Sn<sub>7</sub>TiPaCr<sub>8</sub>As<sub>7</sub>O<sub>48</sub> (C2) by r²SCAN+U -> compression modulus 219 GPa
Co<sub>19</sub>Si<sub>8</sub>B<sub>4</sub> (C2) by DFT (r2SCAN) -> compression modulus 236 GPa
Ta<sub>2</sub>HfC<sub>2</sub> (Fddd) by DFT (r2SCAN) -> compression modulus 232 GPa
cinnabar-type HgTe by r²SCAN+rVV10 -> compression modulus 27 GPa; vs experiment: HgTe (zincblende, F-43m): bulk modulus 42.3 GPa
Al<sub>3</sub>ZnMg<sub>8</sub>Ag<sub>4</sub>Te<sub>16</sub> (Pm) by DFT (r2SCAN) -> compression modulus 41 GPa
Sn<sub>3</sub>AgHf<sub>5</sub> (P6<sub>3</sub>/mcm) by DFT (r2SCAN) -> compression modulus 124 GPa
Al<sub>2</sub>BeC<sub>2</sub> (P6<sub>3</sub>/mmc) by DFT (r2SCAN) -> compression modulus 178 GPa
NaSr5GeSe5 (Amm2) by DFT (r2SCAN) -> compression modulus 38 GPa
Heusler TiRu<sub>2</sub>Si by r²SCAN+rVV10 -> compression modulus 273 GPa
Y2GaIrW2O12 (Pc) by DFT (r2SCAN) -> compression modulus 183 GPa
CsLa3SnTe3 (R3m) by DFT (r2SCAN) -> compression modulus 33 GPa
CsSiTe<sub>2</sub> (P1) by DFT (r2SCAN) -> compression modulus 6 GPa